Computed values

Formula & Case & Method & Remark & C_Q(¹⁷O) [MHz] \\
\hline
amorphous InGaZnO4 of low density (5.24 g/cm³) & O atom (bonded to 1 In and 2 Ga; 3.89 Å from the defect) at an O vacancy (charge 0; the missing O was bonded to 2 In and 1 Zn; nearest metals In at 1.8 Å, Zn at 2.1 Å, In at 2.5 Å, Ga at 3.1 Å and Ga at 3.6 Å) & HSE06 on r2SCAN geometries & such values missed their lab check; a learned potential made the glass; the sign means little, as η is near 1 & -5.60 \\